r2SCAN+D3(BJ)-ATM gives ScIn3S6 [P21/m] a hole effective mass (harmonic mean over directions) of 1.147 m_0.
HSE12s gives a (1 0 0) slab of MgNiSn2 [Cmmm] (4.6 Å thick) (remark: doubtful: it includes the strain energy of another functional's geometry) a surface energy γ of 0.84 J m⁻².
vdW-DF-cx predicts that In4AlP4Sb [Cm] (remark: doubtful: it includes the strain energy of another functional's geometry) has a ΔHf of -0.17 eV atom⁻¹.
SOGGA gives a 2D sheet of ZrSn2Se6 [P-31m] (2-layer slab) a conduction band minimum below the vacuum level of 5.74 eV.
DFT (PBEsol) predicts that the neutral Ni vacancy (V_Ni) in NiIn5 [I4/mcm] (24-atom host supercell) has a density of states N(E) averaged over approximately EF ± 0.4 eV of 0.382 states/eV per atom.
mBEEF predicts that perovskite SmRhO3 has a maximum site-projected spin moment of 5.048 μB.
HSE06 hybrid DFT gives Co3Pt3Ni2 [Immm] a density of states N(E) averaged over approximately EF ± 0.2 eV of 0.293 states/eV per atom, a spin polarisation of the electronic states near the Fermi level of -43.81 % and a maximum site-projected spin moment of 2.334 μB.
HISS gives a (11-20) film of FrCrSe2 (about 8 Å thick (on the ordered crystal's own axes), with Na for the outermost Fr) a conduction band minimum below the vacuum level of 3.55 eV.